Y<sub>2</sub>Pt<sub>2</sub>In(100) surface (space group P4/mbm, #127), 11.5 Å thick | WC (remark: doubtful) | density of states within about 0.2 eV of the Fermi level: 0.574 states/eV per atom
Zr<sub>2</sub>Se<sub>3</sub>Te (space group Cm, #8), 2D sheet, 1-layer slab | DFT-LDA | density of states within about 0.2 eV of the Fermi level: 0.146 states/eV per atom
CoSn4 (space group Ccce), (010) surface, 11.5 Å film | DFT-LDA (remark: doubtful) | density of states within about 0.2 eV of the Fermi level: 0.489 states/eV per atom
CaAgCuSi2, (100) film, about 8 Å thick, with Cd for the outermost Ag | HISS | density of states within about 0.2 eV of the Fermi level: 0.255 states/eV per atom
IrB (space group Cmcm, #63) | GGA-PBEsol | density of states within about 0.2 eV of the Fermi level: 0.117 states/eV per atom
Y<sub>5</sub>PtAu<sub>4</sub>(101) surface (space group P4/mmm, #123), 3.5 Å thick | GGA-PBEsol | density of states within about 0.2 eV of the Fermi level: 1.359 states/eV per atom
V<sub>8</sub>W (space group I4/mmm, #139) | r2SCAN+SOC | density of states within about 0.2 eV of the Fermi level: 1.481 states/eV per atom
SrSn<sub>2</sub>Ge<sub>2</sub>(11-20) surface (space group P-3m1, #164), 9.6 Å thick | GGA-PBEsol | density of states within about 0.2 eV of the Fermi level: 0.534 states/eV per atom
Sc<sub>4</sub>Ir<sub>3</sub>Ag (space group R-3m, #166) | HSE | density of states within about 0.2 eV of the Fermi level: 0.450 states/eV per atom
Zr<sub>2</sub>VFe<sub>3</sub>(10-10) surface (space group P6<sub>3</sub>/mmc, #194), 13.0 Å thick | GGA-PBEsol (remark: doubtful) | density of states within about 0.2 eV of the Fermi level: 1.170 states/eV per atom | spin polarisation near the Fermi level: -12.30 % | largest spin moment on one atom: 1.909 μB
YAu<sub>2</sub>In, (110) slab, approximately 7 Å thick, with Ag on the outermost Au sites | r²SCAN | density of states within about 0.2 eV of the Fermi level: 0.568 states/eV per atom
NbIr<sub>8</sub> (space group I4/mmm, #139) | GGA-PBEsol | density of states within about 0.2 eV of the Fermi level: 0.853 states/eV per atom
Zr<sub>4</sub>GaSi, (101) slab, slab thickness of about 8 Å, indexed in the ordered cell, Ga atoms nearest the surface replaced with Al | GGA-PBEsol | density of states within about 0.2 eV of the Fermi level: 0.957 states/eV per atom
δ′-Ti2N (space group I41/amd), (101) surface, 3.7 Å film | r2SCAN+rVV10 | density of states within about 0.2 eV of the Fermi level: 1.252 states/eV per atom
Co<sub>2</sub>Ni(001) surface (space group I4<sub>1</sub>/amd, #141), 5.2 Å thick | r²SCAN | density of states within about 0.2 eV of the Fermi level: 0.679 states/eV per atom | spin polarisation near the Fermi level: -65.89 % | largest spin moment on one atom: 2.053 μB
Ti<sub>3</sub>InN(010) surface (space group C2/m, #12), 6.2 Å thick | r2SCAN+SOC | density of states within about 0.2 eV of the Fermi level: 0.892 states/eV per atom
Ir<sub>3</sub>ZnGa<sub>2</sub>(110) surface (space group P4/mmm, #123), 8.5 Å thick | GGA-PBEsol | density of states within about 0.2 eV of the Fermi level: 0.541 states/eV per atom
Hf<sub>3</sub>RhCu<sub>2</sub>(110) surface (space group P4/mmm, #123), 9.2 Å thick | HSE | density of states within about 0.2 eV of the Fermi level: 0.669 states/eV per atom
CrPd<sub>4</sub>Au<sub>4</sub>(100) surface (space group I4/mmm, #139), 8.4 Å thick | BEEF-vdW (remark: not the ground state) | density of states within about 0.2 eV of the Fermi level: 0.796 states/eV per atom | spin polarisation near the Fermi level: 43.50 % | largest spin moment on one atom: 3.367 μB
SrMgZn, (001) slab, slab thickness of about 8 Å, indexed in the ordered cell, Sr atoms nearest the surface replaced with Eu | LDA+U | density of states within about 0.2 eV of the Fermi level: 0.757 states/eV per atom | spin polarisation near the Fermi level: -2.34 % | largest spin moment on one atom: 6.789 μB
Co5NiGa6 (space group Cmmm), (010) surface, 6.0 Å film | HSE | density of states within about 0.2 eV of the Fermi level: 0.281 states/eV per atom | spin polarisation near the Fermi level: 8.18 % | largest spin moment on one atom: 1.743 μB
YScAu<sub>2</sub>Ga<sub>2</sub>, (11-20) slab, slab thickness of about 9 Å | r²SCAN | density of states within about 0.2 eV of the Fermi level: 0.501 states/eV per atom
LaAgZn2 (space group Pnma), (100) surface, 10.5 Å film | HISS | density of states within about 0.2 eV of the Fermi level: 0.516 states/eV per atom
Nb<sub>2</sub>Sn(001) surface (space group I4/mmm, #139), 4.5 Å thick | MVS | density of states within about 0.2 eV of the Fermi level: 1.130 states/eV per atom
MnRhCoZn(110) surface (space group F-43m, #216), 4.1 Å thick | r²SCAN | density of states within about 0.2 eV of the Fermi level: 0.534 states/eV per atom | spin polarisation near the Fermi level: -38.79 % | largest spin moment on one atom: 4.249 μB
Ag<sub>7</sub>Cu<sub>2</sub>(100) surface (space group P-1, #2), 14.4 Å thick | r²SCAN (remark: doubtful: a label or description may not fit the structure that was computed) | density of states within about 0.2 eV of the Fermi level: 0.241 states/eV per atom
MnNi<sub>2</sub>Zn(100) surface (space group I4/mmm, #139), 7.5 Å thick | HSE (remark: doubtful: the cells may be in different spin or electronic states, so their differences needn't come from the stated change) | density of states within about 0.2 eV of the Fermi level: 0.309 states/eV per atom | spin polarisation near the Fermi level: 7.85 %
RhPdZnGa (space group P4mm, #99) | DFT-LDA | density of states within about 0.2 eV of the Fermi level: 0.344 states/eV per atom | mean Fermi velocity: 5.622 10⁵ m/s
Mg<sub>4</sub>RhAu<sub>2</sub>Ag(11-20) surface (space group R-3m, #166), 11.3 Å thick | r2SCAN+SOC | density of states within about 0.2 eV of the Fermi level: 0.365 states/eV per atom
CrRh<sub>2</sub>(010) surface (space group Cmcm, #63), 20.5 Å thick | GGA-PBEsol | density of states within about 0.2 eV of the Fermi level: 1.188 states/eV per atom
RuNi<sub>4</sub>Al<sub>5</sub>(110) surface (space group C2/m, #12), 7.7 Å thick | DFT-LDA | density of states within about 0.2 eV of the Fermi level: 0.503 states/eV per atom
Mg<sub>8</sub>La, (110) slab, ~14 Å slab cut parallel to {100} of the cubic parent structure, with Ca occupying the outermost Mg sites | HSE | density of states within about 0.2 eV of the Fermi level: 0.655 states/eV per atom